Calculated properties

Experiment gives Fe3Ga (Fm-3m) an ordered moment of 1.5 μB (for Fe, 298 K, site A). When D03 Fe3Ga in Fm-3m is calculated with GGA-PBEsol, the DOS within ~0.2 eV of EF is 0.832 states/eV per atom, the Fermi velocity averaged over the Fermi surface is 2.599 10⁵ m/s, the spin polarisation near the Fermi level is -39.59 % and the highest spin magnetic moment among all atomic sites is 2.381 μ_B.

When SnPbTl2Te4 in C2/m, #12 is calculated with GGA-PBEsol, the DOS within ~0.2 eV of EF is 0.599 states/eV per atom.

When a (11-20) slab of TaB2 (about 9 Å thick, with Mo for the outermost Ta) is calculated with GGA-PBEsol, the DOS within ~0.2 eV of EF is 0.464 states/eV per atom.

We ran LDA on a freestanding sheet of alpha-AgF2 in Pbca, #61 (1 layer) and found that its DOS within ~0.2 eV of EF is 0.853 states/eV per atom.